{"compound": "ordered K0.4Li0.6Br", "space_group": "C2/m", "method": "MACE-MPA-0 (machine-learned potential)", "average volume per atom [A^3/atom]": 28.7}
{"compound": "Rh7Sn", "space_group": "Fm-3m", "system": "In replacing Sn (In_Sn), 1 in 4", "method": "DFT-HSE06", "D(E) averaged from about 0.4 eV below to about 0.4 eV above E_F [states/eV per atom]": 0.730}